First-principles data

| crystal | space group | system | functional | remark | result |
|---|---|---|---|---|---|
| tetragonal tungsten sulfide WS$_{3}$ | P$\bar{4}$2$_{1}$m, no. 113 | - | PET-OMat-S (machine-learned potential) | doubtful: it includes the strain energy of another functional's geometry | energy per atom referenced to the P4/nmm structure -145.9 meV atom⁻¹ |
| trigonal HfSi$_{3}$C$_{2}$Ge$_{2}$ | P3m1, no. 156 | - | vdW-DF-cx | - | DOS within ~0.4 eV of E$_{F}$ 0.265 states/eV per atom |
| tetragonal PbSi$_{4}$Ge$_{5}$ | I$\bar{4}$m2, no. 119 | - | DFT (PBE) | - | wavenumber of the lowest-lying optical phonon at the Brillouin zone centre (negative if imaginary) 32.61 1/cm |
| Hf3Si3N8 | R3 | on the lattice of Ge3Si3N8 | DFT (PBEsol) | - | calculated E$_{g}$ (direct) 2.000 eV |
| tetragonal strontium niobium hafnium oxide Sr$_{3}$NbHf$_{2}$O$_{9}$ | P4/mmm, no. 123 | - | SevenNet-l3i5 (machine-learned potential) | - | C44 59.62 GPa; Poisson's ratio ν$_{H}$ in the Hill approximation 0.291; longitudinal acoustic velocity (polycrystalline average) 6.365 km/s; transverse sound velocity v$_{t}$ of the polycrystalline aggregate 3.456 km/s; θ$_{D}$ from the mean sound velocity 475.8 K |
| monoclinic Ti$_{2}$V$_{2}$CN | C2/m, no. 12 | - | r2SCAN meta-GGA | - | DOS within ~0.4 eV of E$_{F}$ 0.599 states/eV per atom |
| trigonal NbMo$_{2}$S$_{3}$Se$_{3}$ | P3m1, no. 156 | - | r²SCAN+D3(BJ) | - | ΔH$_{f}$ -0.96 eV per atom |
| CsICl2 | R-3m | +4.5% shear strain between [0001] and [1-100] | r2SCAN meta-GGA | - | calculated VBM–CBM gap 2.52 eV |